| formula | symmetry | theory | remark | E_mix (ref. Mg3Si2 and Mg3Ge2, both P4/mbm) [meV per atom] |
|---|---|---|---|---|
| Mg3SiGe | Pmc21 | LAK | doubtful: it includes the strain energy of another functional's geometry | 5.840 |